First-principles data

crystal, symmetry, functional, result
intermetallic Mg2GaSn2, No. 36, DFT-r2SCAN, volume 23 Å³ per atom
Zn(OH)F, No. 62, r2SCAN shifted to the HSE06 gap, refractive index at long wavelengths 1.61; electronic permittivity 2.58; refractive index at 589 nm 1.62; birefringence at long wavelengths 0.018; birefringence at 589 nm 0.022; Abbe number 65
intermetallic MgNi2Sn, No. 194, DFT-r2SCAN, reflectance (450 nm) 41 %; reflectance (550 nm) 36 %; reflectance (633 nm) 35 %; reflectance (650 nm) 35 %
SrGe7P12, No. 148, DFT-r2SCAN, energy of formation -0.2 eV per atom
silver palladium fluoride (Ag3PdF6), No. 69, DFT-r2SCAN, gap slope with pressure -9.7 meV/GPa; theoretical gap slope with log volume 0.51 eV; theoretical least direct gap slope with log volume 0.45 eV; log moment slope with log volume -0.20; hydrostatic bulk modulus 53.2 GPa
intermetallic SrIr6In6, No. 71, DFT-r2SCAN, mean Bader basin volume (Sr) 17.0 Å³; mean Bader basin volume (Ir) 20.6 Å³; mean Bader basin volume (In) 17.2 Å³
neodymium manganese germanide (NdMn6Ge6), No. 191, DFT-r2SCAN, "electrons per atom (filled shells, Nd 5d) 2.7; band centre from the Fermi level (filled shells, Nd 5d) -3.11 eV; electrons per atom (filled shells, Mn 3d) 5.9; band centre from the Fermi level (filled shells, Mn 3d) -2.08 eV; electrons per atom (filled shells, Ge 4s) 1.4; band centre from the Fermi level (filled shells, Ge 4s) -8.87 eV"
tantalum tungsten sulfide (TaWS4), No. 38, r2SCAN+rVV10, mean Bader charge (Ta) 1.87 e; mean Bader charge (W) 1.45 e; mean Bader charge (S) -0.83 e
thallium lead cobalt bromide (TlPbCo2Br8), No. 148, r2SCAN+U+rVV10, "sizes of spin moments (with spin-orbit coupling, Co) 2.58 μB; net spin moment (with spin-orbit coupling) 6.38 μB per formula unit"
intermetallic Ca2In, No. 194, DFT-r2SCAN, bulk modulus 31 GPa
SbO2H5Cl6, No. 15, r2SCAN+rVV10, hole mass (at 7° from c) 2.0 m_e; hole mass (at 7° from the normal to the bc plane) 11 m_e; hole mass (along b) 22 m_e
intermetallic La3Ru2Au, No. 123, DFT-r2SCAN, interband ε2 (0.5 eV) 61; interband ε2 (0.75 eV) 45; interband ε2 (1 eV) 37; interband ε2 (1.25 eV) 32; interband ε2 (1.5 eV) 27; interband ε2 (2 eV) 23
sodium lithium scandium selenide (Na2LiSc3Se6), No. 12, DFT-r2SCAN, quadrupole coupling size (Li) 0.018 MHz; highest NQR line (Li) 0.009 MHz
CaCe2PN5, No. 140, DFT-r2SCAN, distance to the next valence band 0.21 eV
Tl3Mn2Br2Cl5, No. 139, r2SCAN+U+rVV10, distance to the next valence band of its spin 0.00 eV
Ba3B6O11F2, P21, DFT-r2SCAN, elastic constant (C46) 12.0 GPa